Compound & System & Theory & Remark & Result \\
\hline
amorphous Ga2O3 & O atom (bonded to 4 Ga; 3.67 Å from the defect) at interstitial H (charge -1; as a hydroxyl; nearest metals Ga at 2.4 Å, Ga at 2.5 Å, Ga at 2.7 Å, Ga at 3.3 Å and Ga at 3.3 Å) & HSE06 on r2SCAN geometries & such values missed their lab check; a learned potential made the glass; metals trap two of the electrons; includes a lasting rearrangement of the glass; the sign means little, as η is near 1 & nuclear quadrupole coupling constant C_Q of ¹⁷O 1.91 MHz \\
amorphous In-Zn oxide (In:Zn = 2:1) & O atom (bonded to 3 In and 1 Zn at 2.01 to 2.26 Å), defect-free, quenched sample 4 & r2SCAN meta-GGA & such values missed their lab check; a learned potential made the glass & nuclear quadrupole coupling constant C_Q of ¹⁷O 1.20 MHz; asymmetry parameter η of the electric field gradient tensor 0.73 \\
amorphous In-Ga-O with In:Ga = 1:2 & O atom (bonded to 1 In and 2 Ga; to 3 Ga without the defect; 1.89 Å from the defect) at an O vacancy (charge +2; the missing O was bonded to 2 In and 1 Ga; nearest metals In at 1.6 Å, Ga at 2.6 Å, In at 2.6 Å, Ga at 3.1 Å and Ga at 3.6 Å) & LAK on r2SCAN geometries & such values missed their lab check; a learned potential made the glass; includes a lasting rearrangement of the glass & nuclear quadrupole coupling constant C_Q of ¹⁷O 6.75 MHz \\
amorphous Ga-Zn oxide (Ga:Zn = 1:5) & O atom (bonded to 4 Zn; 3.12 Å from the defect) at an O vacancy holding two H (charge 0; as two H on metals; the missing O was bonded to 4 Zn; nearest metals Zn at 2.0 Å, Zn at 2.1 Å, Zn at 2.4 Å, Zn at 2.8 Å and Zn at 2.9 Å) & r2SCAN meta-GGA & such values missed their lab check; a learned potential made the glass; includes a lasting rearrangement of the glass & nuclear quadrupole coupling constant C_Q of ¹⁷O -2.53 MHz; asymmetry parameter η of the electric field gradient tensor 0.51 \\
amorphous In-Zn-O with In:Zn = 5:1 & O atom (bonded to 4 In at 2.13 to 2.30 Å), sample 5, generated by quenching, no defect introduced & r2SCAN meta-GGA & such values missed their lab check; a learned potential made the glass & nuclear quadrupole coupling constant C_Q of ¹⁷O -1.52 MHz; asymmetry parameter η of the electric field gradient tensor 0.51 \\
a-In–Ga–Zn–O with cation ratio In:Ga:Zn = 2:1:1 & O atom (bonded to 1 In, 1 Ga and 1 Zn; to 2 In, 1 Ga and 1 Zn without the defect; 3.42 Å from the defect) at an O vacancy with one H 3.7 Å away (charge -1; as H on metal; the missing O was bonded to 1 In, 1 Ga and 1 Zn; the metals nearest to the vacant site are In at 2.2 Å, In at 2.6 Å, Ga at 3.3 Å, Zn at 3.6 Å and Ga at 3.8 Å) & r2SCAN meta-GGA & such values missed their lab check; a learned potential made the glass; it may ionize in a larger cell; metals trap two of the electrons, and in HSE06 such forms are almost never as stable as charge +1; includes a lasting rearrangement of the glass & nuclear quadrupole coupling constant C_Q of ¹⁷O 3.38 MHz; asymmetry parameter η of the electric field gradient tensor 0.28 \\
a-In–Ga–Zn–O with cation ratio In:Ga:Zn = 1:4:1 & O atom (bonded to 2 Ga and 1 Zn at 1.87 to 1.96 Å), sample 7, generated by quenching, no defect introduced & HSE06 on r2SCAN geometries & such values missed their lab check; a learned potential made the glass & nuclear quadrupole coupling constant C_Q of ¹⁷O 2.88 MHz \\
amorphous In-Ga oxide (In:Ga = 1:1) & O atom (bonded to 3 Ga at 1.89 to 2.01 Å), defect-free, quenched sample 5 & HSE06 on r2SCAN geometries & such values missed their lab check; a learned potential made the glass & nuclear quadrupole coupling constant C_Q of ¹⁷O 4.70 MHz \\
amorphous In-Zn oxide (In:Zn = 1:2) & O atom (bonded to 3 In and 1 Zn; 2.73 Å from the defect) at an O vacancy holding one H (charge -1; as H on metal; the missing O was bonded to 3 In and 1 Zn; nearest metals In at 2.2 Å, In at 2.2 Å, Zn at 2.3 Å, In at 2.3 Å and In at 3.1 Å) & r2SCAN meta-GGA & such values missed their lab check; a learned potential made the glass; it may ionize in a larger cell; metals trap two of the electrons, and in HSE06 such forms are almost never as stable as charge +1 & nuclear quadrupole coupling constant C_Q of ¹⁷O -1.64 MHz; asymmetry parameter η of the electric field gradient tensor 0.65 \\
amorphous In-Zn oxide (In:Zn = 1:1) & O atom (bonded to 3 In and 1 Zn; 3.79 Å from the defect) at interstitial H (charge +1; as a hydroxyl; nearest metals In at 2.6 Å, In at 2.7 Å, In at 2.8 Å, Zn at 3.0 Å and In at 3.1 Å) & LAK on r2SCAN geometries & such values missed their lab check; a learned potential made the glass & nuclear quadrupole coupling constant C_Q of ¹⁷O -2.03 MHz \\
a-In–Ga–Zn–O with cation ratio In:Ga:Zn = 5:1:6 & O atom (neighbours Zn at 2.00 Å (which has 4 O), Zn at 2.06 Å (5 O), Zn at 2.06 Å (4 O), In at 2.14 Å (5 O); 3.92 Å from the defect) at an O vacancy holding one H (charge +1; as H on metal; the missing O was bonded to 1 In and 2 Zn; nearest metals Zn at 1.9 Å, Zn at 2.0 Å, In at 2.3 Å, Zn at 2.8 Å and Zn at 3.1 Å) & HSE06 on r2SCAN geometries & such values missed their lab check; a learned potential made the glass; includes a lasting rearrangement of the glass & nuclear quadrupole coupling constant C_Q of ¹⁷O 3.90 MHz; asymmetry parameter η of the electric field gradient tensor 0.78 \\
a-In–Ga–Zn–O with cation ratio In:Ga:Zn = 1:3:2 & O atom (bonded to 2 Ga and 1 Zn; 3.43 Å from the defect) at an O vacancy holding one H (charge +1; as H on metal; the missing O was bonded to 2 In and 1 Ga; nearest metals In at 1.9 Å, In at 2.1 Å, Ga at 2.8 Å, Zn at 3.3 Å and Ga at 3.4 Å) & r2SCAN meta-GGA & such values missed their lab check; a learned potential made the glass & nuclear quadrupole coupling constant C_Q of ¹⁷O 5.56 MHz; asymmetry parameter η of the electric field gradient tensor 0.67 \\